Computed values

| compound | symmetry | system | functional | total energy with respect to the C2/m configuration with 57% unlike-atom pairs [meV/atom] |
|---|---|---|---|---|
| yttrium scandium indium nitride (YScInN₃) | No. 12 | C2/m order with 71% unlike pairs | SevenNet-0 (machine-learned potential) | 7.634 |